{"formula": "substrate-free ZrO₂ film with a thickness of 6 cation layers, cut parallel to the (001) plane of the polar Pca21 crystal", "case": "c is the polar axis, 2 O per 27 Å² exchanged for F on each surface (2 F per O), faces assigned from the as-cleaved polarization", "xc": "HSE06 on r²SCAN+rVV10 geometries", "remark": "not checked against measurements", "energy of the crystal that it was cut from relative to the bulk monoclinic (P21/c) phase [meV per cation]": 62.7}
{"formula": "substrate-free Hf₀.₅Zr₀.₅O₂ film with a thickness of 6 cation layers, cut parallel to the (001) plane of the polar Pca21 crystal", "case": "1 OH⁻ attached to the positive polar surface and 1 H⁺ to the negative one per 53 Å², 1×2 in-plane supercell, polar c axis, Hf planes alternating with Zr planes", "xc": "r²SCAN+rVV10", "remark": "not checked against measurements", "energy of the crystal that it was cut from relative to the bulk monoclinic (P21/c) phase [meV per cation]": 39.3}
{"formula": "substrate-free HfO₂ film with a thickness of 6 cation layers, cut parallel to the (001) plane of the polar Pca21 crystal", "case": "bulk polarization along c, both surfaces with 1 NH₃ adsorbed apiece per 26 Å² cell, surface polarity assigned as cleaved", "xc": "r²SCAN+rVV10", "remark": "not checked against measurements", "energy of the crystal that it was cut from relative to the bulk monoclinic (P21/c) phase [meV per cation]": 44.8}